DFT results

Compound; Space group; Case; Functional; Calculated bandgap energy [eV]; measured
Zr4N2O5; I4cm; -; r2SCAN+D3(BJ)-ATM; 2.76; -
B7As3Sb4; R3; (0001) plane strained biaxially by -2.4%; GGA-PBEsol; 0.67; -
Nb2GaC MAX phase; -; +2.4% uniaxial deformation along [11-20], cell otherwise fixed; GGA-PBEsol; 0.00; -
SiO2; Ia-3d; (111) plane strained biaxially by +0.75%; HSE; 7.39; unstrained SiO2 (phase not stated): band gap = 9.0 eV (indirect)
Ca2Zn7Al; P-4m2; -; r²SCAN; 0.00; -
CuSO4; C2/c; -; GGA-PBEsol; 0.33; -
Ca2RhPt3; R-3m; -; r²SCAN; 0.00; -
K3NbSe2Te2; Fmm2; -; GGA-PBEsol; 1.21; -
Zr4TiIn5; P4/mmm; -; HSE; 0.00; -
BaMgS2; Pmmn; -; r²SCAN; 2.69; -
Pt8Al; I4/mmm; -2% uniaxial strain along [001]; vdW-DF-C09; 0.00; -
C24H16F4I2N2; P-1; +2.4% uniaxial deformation along [010], cell otherwise fixed; HSE06+D3(BJ); 4.22; -